Calculated properties

With DFT (r2SCAN), we obtain for Nb8Sn3AuC4 [No. 44] (remark: doubtful) an energy of mixing from Nb2AuC and Nb2SnC in the P63/mmc structure of -8.862 meV/atom.